Calculated properties

uncovered (110) face of molybdenum, surface Mo atom (bonded to H and 10 Mo, and to 2 C of the adsorbate; 0.2 Å above the adsorbate-free surface's top heavy atom) beside intact adsorbed (benzene)(1,3-cyclohexadiene)ruthenium, 0.89 nm⁻² coverage by PBEsol ΔSCF on r2SCAN+rVV10 geometries (remark: its lab check passed, but had no case like this; partly dissociated, with a bond stretched by over 18%) -> Mo 3d5/2 BE (vs. EF, one-point calibration to experiment) 228.06 eV, ΔEB(Mo 3d5/2) relative to the substrate line 0.16 eV